- ThTiN₂ (Pnma, #62): DFT-r2SCAN calculated Eg 0.00 eV
- W₅Ge₃ (P4/nmm, #129): DFT-r2SCAN G 163 GPa, E-modulus 400 GPa